Simulation summary

According to PBE, Zr4Ge3Sn (P3m1) (+1.2% biaxial strain in the (0001) plane) has an electronic DOS in a window of about ±0.2 eV centered on the Fermi energy of 0.662 states/eV per atom.

At the revTPSS level, PdFe (R-3m) shows an electronic DOS in a window of about ±0.2 eV centered on the Fermi energy of 0.833 states/eV per atom, an average Fermi velocity of 3.986 10⁵ m/s, a spin polarization near the Fermi level of -67.23 % and a maximum spin magnetic moment on a single atom of 2.892 μ_B. In the lab, PdFe (P4/mmm) shows an ordered moment of 2.9 μB (for Fe, neutron diffraction).

According to rev-vdW-DF2, Se4 Sn1 W1 (#10) has an electronic DOS in a window of about ±0.2 eV centered on the Fermi energy of 0.393 states/eV per atom.

At the r2SCAN level, Au2 Cu1 In3 (#156) shows an electronic DOS in a window of about ±0.2 eV centered on the Fermi energy of 0.344 states/eV per atom.

According to LDA, Ba2 Cu1 O6 W1 (#225) (shear strain of +3.6% between the [110] and [001] directions) has an electronic DOS in a window of about ±0.2 eV centered on the Fermi energy of 0.393 states/eV per atom and a maximum spin magnetic moment on a single atom of 0.000 μ_B.

At the PBEsol level, Al1 Bi2 O6 Ru1 (#148) shows an electronic DOS in a window of about ±0.2 eV centered on the Fermi energy of 0.444 states/eV per atom, a spin polarization near the Fermi level of -85.76 % and a maximum spin magnetic moment on a single atom of 0.719 μ_B.

At the revPBE+D3(BJ) level, rock-salt aluminium arsenide shows an electronic DOS in a window of about ±0.2 eV centered on the Fermi energy of 0.366 states/eV per atom and an average Fermi velocity of 7.645 10⁵ m/s.

According to WC, Ag1 Ni1 Si4 (#123) has an electronic DOS in a window of about ±0.2 eV centered on the Fermi energy of 0.367 states/eV per atom.

According to PBE+D3(BJ), S3 Se1 Sn1 Ti1 (#156) has an electronic DOS in a window of about ±0.2 eV centered on the Fermi energy of 0.605 states/eV per atom, a spin polarization near the Fermi level of 13.07 % and a maximum spin magnetic moment on a single atom of 0.086 μ_B.

At the PBEsol level, Hf2Ti2NbN5 (Cm) shows an electronic DOS in a window of about ±0.2 eV centered on the Fermi energy of 0.312 states/eV per atom.

According to r2SCAN+rVV10, La1 Li4 Rb1 (#191) (-3% strain applied along the [0001] axis) has an electronic DOS in a window of about ±0.2 eV centered on the Fermi energy of 0.815 states/eV per atom, a strain energy E_s of 1.229 meV atom⁻¹ and a longitudinal stress in uniaxial tension (+) or compression (−) of -0.377 GPa.

At the optB88-vdW level, ordered Hf₀.₅ZrTi₀.₅N (#38) shows an electronic DOS in a window of about ±0.2 eV centered on the Fermi energy of 0.514 states/eV per atom.

According to PBEsol, Nb1 O4 V1 (#115) has an electronic DOS in a window of about ±0.2 eV centered on the Fermi energy of 0.330 states/eV per atom and a spin polarization near the Fermi level of 84.39 %.

According to WC, Mo3 Ta1 W4 (#65) has an electronic DOS in a window of about ±0.2 eV centered on the Fermi energy of 0.465 states/eV per atom.

According to BLYP, Heusler LiIrGa₂ (+3% (001) biaxial strain) has an electronic DOS in a window of about ±0.2 eV centered on the Fermi energy of 0.437 states/eV per atom, an average Fermi velocity of 7.031 10⁵ m/s and a direction-averaged in-plane stress σ_ip (positive for tension) of 1.962 GPa.

At the PBE level, magnesium diboride (MgB₂) (#191) (using the HoB₂ cell parameters) shows an electronic DOS in a window of about ±0.2 eV centered on the Fermi energy of 0.264 states/eV per atom, an average Fermi velocity of 7.787 10⁵ m/s, a modulus of rigidity (Hill average) of 65.15 GPa, a Young's modulus E in the Hill approximation of 145.1 GPa, an elastic modulus C11 of 250.4 GPa and an elastic modulus C12 of 12.73 GPa.